First-principles data

When alpha-anhydrous magnesium sulfate is calculated with DFT-HSE06, the calculated least direct gap is 7.82 eV, the density is 2.97 g/cm³ and the energy above competing phases is -64 meV/atom. As measured, it has a density of 2.96 g/cm³ (orthorhombic). When Cs2PdICl5 [I4mm] is calculated with DFT-r2SCAN, the calculated band gap is 0.82 eV.